Simulation summary

Task: estimate the PBE0-D3(BJ) result for gaseous GaMe2(iBu).
Answer: shortest Ga-C distance (centre to ligand) 1.967 Å, longest Ga-C distance (centre to ligand) 1.972 Å, intrinsic atomic orbital charge on the central Ga 0.92 e and Bader charge on the central Ga 1.31 e

Task: estimate the r²SCAN result for Al2Y (Fd-3m, cubic) (remark: not checked against measurements).
Answer: share of the projected density of states at the Fermi level (Y s orbitals) 3 %, share of the projected density of states at the Fermi level (Y p orbitals) 2 %, share of the projected density of states at the Fermi level (Y d orbitals) 56 %, share of the projected density of states at the Fermi level (Al s orbitals) 3 %, share of the projected density of states at the Fermi level (Al p orbitals) 35 % and share of the projected density of states at the Fermi level (Al d orbitals) 1 %